Calculated properties

According to DFT (r2SCAN), Mg2AlNbO6 (No. 146) (gap: HSE06, wavelength: 589, thickness: 500) has a calculated Kane energy at the minimum direct band gap of 0.37 eV.
According to DFT (r2SCAN), Sr2Bi3RuO12 (No. 5) (gap: HSE06, wavelength: 589, thickness: 500) has a calculated Kane energy at the minimum direct band gap of 0.00 eV.
According to r2SCAN+rVV10, In2Te3 (No. 9) (gap: G0W0, wavelength: 589, thickness: 500) has a calculated Kane energy at the minimum direct band gap of 2.45 eV.
According to DFT (r2SCAN), LiScGeS4 (No. 62) (gap: G0W0, wavelength: 589, thickness: 500) has a calculated Kane energy at the minimum direct band gap of 0.00 eV.